Simulation summary

crystal, symmetry, case, functional, remark, result
Sn2Ag, "I4/mcm, tetragonal", -, DFT (LDA), -, volume per atom 22.3 Å³/atom
Co3MgC, Pm-3m, on the lattice of Co3ZnC, r²SCAN+SOC, -, D(E) averaged from about 0.2 eV below to about 0.2 eV above EF 0.495 states/eV per atom; max. atomic spin moment ms 0.523 μB; largest magnitude of the atomic orbital moment μL 0.035 μB
Ni4AgZr, "F-43m, cubic", -, DFT-r2SCAN, -, D_calc 9.256 g/cm^3; average nearest-neighbor distance 2.526 Å; unit-cell edge length a 6.778 Å; mean distance d_avg of the 6 nearest atoms from the Ni site 2.396 Å
CdPbS2, "P3m1, trigonal", fixed PbCdSe2 cell, r²SCAN+rVV10, without LO-TO splitting, ω_max(Γ) 289 1/cm
CaGaAlSe2S2, P21, +0.8% biaxial strain in the (010) plane, DFT-PBEsol, -, calculated energy gap 1.20 eV
Ca2Pt3Ag, R-3m, -, DFT-PBEsol, -, E_form -0.75 eV/atom
TiWPtAl3, Amm2, "-3% uniaxial strain along [010], other dimensions held", AM05, -, D(E) averaged from about 0.2 eV below to about 0.2 eV above EF 0.297 states/eV per atom
CaCs2S2, "Ibam, orthorhombic", -, DFT (LDA), -, volume per atom 34.5 Å³/atom
Ca3MgPSbI2, Pm, on the lattice of Ca3MgPAsI2, DFT-r2SCAN, without LO-TO splitting, ω_max(Γ) 312 1/cm
Cu6WTi2, "P6/mmm, hexagonal", -, DFT-PBEsol, -, D(E) averaged from about 0.2 eV below to about 0.2 eV above EF 0.373 states/eV per atom; G_VRH 84.65 GPa; Hill Young's modulus EH 219.5 GPa; C11 330.2 GPa; C12 120.2 GPa; C13 92.94 GPa
Cs2GeCl5I, "I4mm, tetragonal", -, DFT-PBEsol, without LO-TO splitting, ω_max(Γ) 297 1/cm
InAl2P2Bi, "P3m1, trigonal", -, PET-OMAD-S (machine-learned potential), -, C11 75.25 GPa; C12 45.30 GPa; C13 40.98 GPa; C33 74.85 GPa; C44 -35.77 GPa